According to DFT-PBEsol, UAu2 intermetallic (P6/mmm, no. 191) (remark: not the ground state) has a net magnetization of 0.7 μ_B/atom. According to DFT-r2SCAN, a (0001) slab of Fe2Ga3 intermetallic (P-3m1, no. 164) (slab thickness = 19.5 Å) has a net magnetization of 1.0 μ_B/atom. According to DFT-r2SCAN, the lead uranium cobalt oxide Pb2UCoO6 (Fm-3m, no. 225) has a net magnetization of 0.3 μ_B/atom. At the DFT-r2SCAN level, the (11-20) surface of CoCu (R-3m) (6.2 Å film) shows a net magnetization of 0.9 μ_B/atom. At the DFT-HSE06 level, NiNaO6I(11-20) (P312, no. 149) (slab thickness = 9.9 Å) shows a net magnetization of 0.1 μ_B/atom. According to vdW-DF2, cotunnite-type MnF2 (Pnma, no. 62) (remark: not the ground state) has a net magnetization of 1.7 μ_B/atom. According to DFT-r2SCAN, a (1 0 0) slab of RhPd3 intermetallic (I4/mmm, no. 139) (slab thickness = 7.7 Å) has a net magnetization of 0.6 μ_B/atom. At the DFT-r2SCAN level, eta-Mn3N2(1 0 1) (slab thickness = 10.9 Å) (remark: not the ground state) shows a net magnetization of 2.1 μ_B/atom. According to BEEF-vdW, a (010)-oriented slab of calcium vanadium oxide Ca2VO4 (approximately 14 Å thick, indexed in the unit cell of the ordered structure) has a net magnetization of 0.1 μ_B/atom. At the DFT-r2SCAN level, FeBaO6I(11-20) (P312, no. 149) (slab thickness = 5.2 Å) (remark: not the ground state) shows a net magnetization of 0.3 μ_B/atom. According to DFT (LDA), a two-dimensional crystal of CuS2C2O6F6 (P-1, no. 2) (2 monolayers) has a net magnetization of 0.0 μ_B/atom. According to DFT-PBEsol, a (1 1 0) slab of Fe3Pt2Ni intermetallic (P4/mmm, no. 123) (slab thickness = 11.2 Å) has a net magnetization of 1.7 μ_B/atom.